Computed values

| compound | symmetry | method | shear modulus [GPa] | Young's modulus [GPa] | Poisson ratio | density [g/cm³] | hydrostatic bulk modulus [GPa] | universal anisotropy index |
|---|---|---|---|---|---|---|---|---|
| Hf3SiC | Cmcm | DFT (r2SCAN) | 106 | 265 | 0.24 | 11.7 | 171 | 0.56 |
| Ti3PdS6 | R-3 | DFT (r2SCAN) | 36.7 | 93.8 | 0.28 | 4.06 | 68.7 | 1.3 |
| Zn3GaO4 | I-42m | DFT (r2SCAN) | 41.2 | 113 | 0.37 | 5.65 | 142 | 0.67 |
| Sn2Ti6As | P-62m | DFT (r2SCAN) | 56.8 | 148 | 0.30 | 6.18 | 125 | 0.39 |